Computed values

Within PET-OMat-S (machine-learned potential), Si substituting for Sb (site 2 of 3) in La2Pd3AuSb4 (C222) (1 in 12) is found to have a substitution energy E_sub of -0.05 eV.
Within MACE-MPA-0 (machine-learned potential), Ga on the Si site (Ga(Si)) (site 2 of 2) in Pt10GeSi4 (P-1, No. 2) (on 1 of 8 sublattice sites) (remark: doubtful) is found to have a substitution energy E_sub of 0.49 eV.
Within MACE-MPA-0 (machine-learned potential), Mo substituting for Ti in TiPd2Au4 (C2/m) (1 in 4) is found to have a substitution energy E_sub of 2.55 eV.
Sn on the In site (Sn(In)) (site 1 of 3) in AuInBi (P3m1, No. 156) (on 1 of 12 sublattice sites) was studied in DFT-HSE06 (remark: doubtful: it includes the strain energy of another functional's geometry), where its substitution energy E_sub equals 0.24 eV.